DFT results

With rev-vdW-DF2//r2SCAN+rVV10, we obtain for the reaction O-H* + (O)2Hf(NEtMe)2* → (O)3Hf(NEtMe)* + HNEtMe (later ligand exchange; following O-H* + Hf(NEtMe)4 → O-Hf(NEtMe)3* + HNEtMe and then O-H* + O-Hf(NEtMe)3* → (O)2Hf(NEtMe)2* + HNEtMe; the grafted Hf is bonded to three O of the surface) on hydroxylated monoclinic HfO2(-111) surface with terminal and bridging OH densities of 2.3 and 2.3 nm⁻², respectively (periodic surface cell, 1.31 nm²) (remark: not checked against measurements) a reaction energy including product desorption of 2.25 eV, a reaction energy to infinitely separated products (best site among those sampled) of 1.41 eV, a ΔE_rxn (adsorbed products, before desorption) of 0.63 eV and a desorption energy E_des (gaseous product) of 1.62 eV.
With r2SCAN, we obtain for Cu substituting for Ru at the Σ7 (321)[-111] symmetric tilt grain boundary in CsCl-type RuAl (A = 1.00 nm² per solute) (remark: not checked against measurements) a segregation energy at the most stable site, relative to a substitutional site in bulk RuAl (negative = favorable segregation) of -0.57 eV.
Calculations on the gas-phase ligand-exchange reaction RhF6 + SiH2Cl2 → RhClF5 + SiH2ClF with PBE0-D3(BJ) on a saddle from the learned potential OrbMol-v2 (remark: not checked against measurements; DFT didn't confirm this saddle) yield a transition-state electronic energy relative to the separated reactants (quartet path) of -16.5 kJ/mol.
Calculations on O2 on alpha-cristobalite SiO2(101) bearing 4.9 surface F per nm² (0.61 intact molecules per nm²) with rev-vdW-DF2//r2SCAN+rVV10 (remark: not checked against measurements) yield an adsorption energy (negative if bound) of -0.10 eV.